Calculated properties

Formula	Symmetry	Theory	High-frequency dielectric constant ε_∞ (r2SCAN)
B6O18RhSr6Y	R-3	r2SCAN	3.32
Cd2Cl2P	P2_1/c	r2SCAN	5.12
monoclinic AlNbO4	-	r2SCAN	3.87
MgGa2Te2Se2	C2	r2SCAN	6.87
O5Te2	P2_1	r2SCAN	4.34
AgAlO2	P63/mmc	r2SCAN	5.31
HfSi2O6	C2/c	r2SCAN	2.93
BaLa2ZnO5	I4/mcm	r2SCAN	4.45
wolframite-type NbO4Sc	P2/c	r2SCAN	4.99
Zn3WN4	Pmn21	r2SCAN	6.33
rhombohedral FOY	R-3m	r2SCAN	3.24
Sb3ScTe6	R-3m	r2SCAN	21.27